Simulation summary

When neutral magnesium on the europium site in EuMg2Sb2 (P-3m1, trigonal) (30-atom simulation cell, with respect to the elemental phases) is calculated with MACE-MPA-0 (machine-learned potential), the ΔEf is 2.07 eV. When a lithium dopant on a magnesium site in MgRhZn (I4mm, tetragonal) (sublattice concentration 1/9) is calculated with PBEsol (remark: doubtful), the substitutional energy is 0.35 eV. When Pd3Au4Cu(010) surface (C2/m, monoclinic) (10.0 Å thick film) is calculated with PBEsol, the surface energy is 1.56 J/m2. We ran HISS on a film, in (110) orientation, of Ta8Zn (~14 Å thick, outermost Ta replaced by Ti) and found that its magnetic moment per atom is 0.76 Bohr magnetons per atom. When a rhodium dopant on a scandium site (8-fold site) in Sc5Si3 (P6_3/mcm, hexagonal) (sublattice concentration 1/20) is calculated with OFR2, the DOS within ~0.4 eV of EF is 0.643 states/eV per atom. We ran BEEF-vdW on Pt3Cu2In (Cmmm) and found that its DOS within ~0.4 eV of EF is 0.388 states/eV per atom. We ran r²SCAN on a nickel dopant on a platinum site (4-fold site) in Y2Pt3CuGe4 (C222, orthorhombic) (sublattice concentration 1/9) and found that its DOS within ~0.4 eV of EF is 0.405 states/eV per atom. When Ni5Al (P-62m, hexagonal) is calculated with PBEsol, the DOS within ~0.4 eV of EF is 1.419 states/eV per atom, the spin polarization P close to the Fermi level is -20.04 % and the highest spin magnetic moment among all atomic sites is 0.234 μB. When a ruthenium dopant on a cobalt site in Co4Pt5Ni4 (P-1, triclinic) (sublattice concentration 1/8) is calculated with r²SCAN, the DOS within ~0.4 eV of EF is 0.865 states/eV per atom, the spin polarization P close to the Fermi level is -52.80 %, the net spin magnetization integrated over the cell is 25.32 μB and the highest spin magnetic moment among all atomic sites is 2.113 μB. We ran SevenNet-l3i5 (machine-learned potential) on the (110) surface of RhPdNiAl (F-43m) (8.4 Å film) and found that its surface energy is 1.59 J/m2. We ran r²SCAN on a niobium dopant on a titanium site (next to 10 Au) in Ti3Au5 (P4/mmm, tetragonal) (8.33% Nb doping) and found that its DOS within ~0.4 eV of EF is 0.618 states/eV per atom, its spin polarization P close to the Fermi level is 27.43 %, its net spin magnetization integrated over the cell is 9.421 μB and its highest spin magnetic moment among all atomic sites is 0.755 μB. We ran HISS+SOC on a (110) film of Cs2RbScF6 (about 13 Å thick (on the ordered crystal's own axes), with H for the outermost F) and found that its valence band maximum below the vacuum level is 5.73 eV.